Computed values

Formula  Case  Method  Remark  E_elec(S = 3/2) − E_elec(S = 1/2) [eV]
gaseous Co(NO)⁺  doublet, cation of: nitrosylcobalt  ωB97M-V//ωB97X-D3(BJ)  spin-contaminated  0.24
gaseous TiMeF⁻  doublet, anion of: fluoro(methyl)titanium  r2SCAN-D4//ωB97X-D3(BJ)  -  0.11
gaseous IrOCl⁺  doublet, cation of: chlorooxoiridium  PBE0-D3(BJ)//ωB97X-D3(BJ)  -  0.31
gaseous MoCp2Br2⁻  doublet, in loosely held pieces, anion of: dibromobis(cyclopentadienyl)molybdenum  ωB97M-V//ωB97X-D3(BJ)  -  0.56
gaseous ZrH2⁻  doublet, anion of: zirconium dihydride  ωB97M-V//ωB97X-D3(BJ)  -  0.21
gaseous MnCl(CO)3⁻  doublet, anion of: tricarbonylchloromanganese  ωB97M-V//ωB97X-D3(BJ)  -  0.28
gaseous RuClBr3⁺  doublet, cation of: tribromochlororuthenium  PBE0-D3(BJ)//ωB97X-D3(BJ)  -  0.21
gaseous Ru(CO)⁻  doublet, anion of: carbonylruthenium  B2GP-PLYP-D3(BJ)//ωB97X-D3(BJ)  spin-contaminated  0.48
gaseous RuCl4⁺  doublet, cation of: ruthenium tetrachloride  B2GP-PLYP-D3(BJ)//ωB97X-D3(BJ)  -  0.36
gaseous CrCl4⁺  doublet, cation of: chromium tetrachloride  ωB97M-V//ωB97X-D3(BJ)  -  0.56
gaseous Co(SiH3)(CO)⁺  doublet, cation of: carbonyl(silyl)cobalt  r2SCAN-D4//ωB97X-D3(BJ)  -  0.48
gaseous RhCl(NH2)  name: amidochlororhodium  ωB97M-V//ωB97X-D3(BJ)  a ground state's spin is unsure  0.04
gaseous FeCpEt(CO)⁺  doublet, cation of: carbonyl(cyclopentadienyl)(ethyl)iron  r2SCAN-D4//ωB97X-D3(BJ)  -  0.63
gaseous ReOCl⁻  doublet, anion of: chlorooxorhenium  B2GP-PLYP-D3(BJ)//ωB97X-D3(BJ)  -  0.44
gaseous Ru(CO)2⁺  doublet, cation of: dicarbonylruthenium  r2SCAN-D4//ωB97X-D3(BJ)  -  0.52
gaseous FeCpH(CO)⁻  doublet, anion of: carbonyl(cyclopentadienyl)hydridoiron  r2SCAN-D4//ωB97X-D3(BJ)  -  0.81